Simulation summary

r2SCAN on HSE06 geometries gives the H-Y pair (H_i–Y_Hf) in monoclinic HfO2 in P2_1/c, #14 (charge -1, spin 1/2, about C1 symmetry, nucleus: Hf with 7 O at 2.04 to 2.26 Å, 5.64 Å from the atom with the most spin) (remark: this charge is never the stable one) a Voronoi atomic spin population ρ of 0.011 electrons.
DD-PBE0 on HSE06 geometries gives a Zn substitutional on La (ZnLa) in A-La2O3 (charge +2, spin 3/2, about C3v symmetry, nucleus: La with 7 O at 2.30 to 2.70 Å, 2.7 Å from the atom with the most spin, mean of 3 alike) (remark: a lower, rearranged state exists; the ground state is unsure) a Voronoi atomic spin population ρ of 0.012 electrons.
r2SCAN on HSE06 geometries gives the H-P pair (H_i–P_Si) in beta-CSi (3C polytype, charge +1, spin 1/2, about C3v symmetry, nucleus: C with 4 Si at 1.87 to 1.90 Å, 3.56 Å from the atom with the most spin, mean of 3 alike) (remark: this charge is never the stable one) a Voronoi atomic spin population ρ of 0.001 electrons.
PBEsol on HSE06 geometries gives Mg on Al's site next to Si on Al's site in alpha-Al2O3 in R-3c (charge +1, spin 1/2, about C1 symmetry, nucleus: Si with 6 O at 1.76 to 1.89 Å, part of the defect, 5.56 Å from the atom with the most spin) a Voronoi atomic spin population ρ of 0.000 electrons.
r2SCAN on HSE06 geometries predicts that La on Zr's site next to Ti on Hf's site in HfZrO4 in Pc (polar orthorhombic phase, Hf and Zr in alternate (001) planes, charge -2, spin 1/2, about C1 symmetry, nucleus: Ti with 7 O at 1.92 to 2.48 Å, part of the defect and with the most spin) has a Voronoi atomic spin population ρ of 0.871 electrons.
HSE06 predicts that the Ta-Cl pair (TaZr–ClO) in monoclinic O2Zr in P2_1/c, #14 (charge -1, spin 1/2, on the O site with 3 Zr at a mean 2.09 Å, about C1 symmetry, nucleus: Cl with 1 Ta at 2.39 Å, 2 Zr at 2.45 to 2.60 Å and 3 O at 2.62 to 2.73 Å, part of the defect, 2.39 Å from the atom with the most spin) (remark: this charge is never the stable one) has a Voronoi atomic spin population ρ of 0.028 electrons, a p-projected spin magnetization within the atom's PAW sphere of -0.005 electrons and a d-orbital spin population in the atom's PAW sphere of 0.011 electrons.
r2SCAN on HSE06 geometries predicts that the Se-Au pair (SeSi–AuSi) in Si (charge +2, spin 1/2, about Cs symmetry, nucleus: Si with 4 Si at 2.35 to 2.36 Å, 3.76 Å from the atom with the most spin, mean of 2 alike) has a Voronoi atomic spin population ρ of 0.033 electrons.
PBEsol on HSE06 geometries predicts that the S-C pair (SGe–CGe) in Ge (at the measured lattice, charge +1, spin 1/2, about C3v symmetry, nucleus: Ge with 4 Ge at 2.44 to 2.46 Å, 3.52 Å from the atom with the most spin, mean of 3 alike) has a Voronoi atomic spin population ρ of 0.031 electrons.
r2SCAN on HSE06 geometries predicts that a S substitutional on Si (SSi) in zinc-blende GeSi (an ordered alloy, charge +1, spin 1/2, about Td symmetry, nucleus: Si with 4 Ge at 2.39 to 2.41 Å, 2.39 Å from the atom with the most spin, mean of 12 alike) has a Voronoi atomic spin population ρ of 0.009 electrons.